First-principles data

r2SCAN predicts that an O atom (bonded to 2 Ga and 2 Zn; 2.84 Å from the defect) at an O vacancy (charge 0; the missing O was bonded to 1 In, 1 Ga and 1 Zn; nearest metals In at 1.7 Å, Ga at 1.7 Å, Zn at 2.4 Å, Ga at 3.0 Å and Zn at 3.7 Å) in low-density amorphous structure of InGaZnO$_{4}$ at 4.75 grams per cubic centimetre (remark: such values missed their lab check; a learned potential made the glass) has a ¹⁷O quadrupole coupling C_Q (eQV_zz/h) of 2.96 MHz and an EFG tensor asymmetry of 0.41.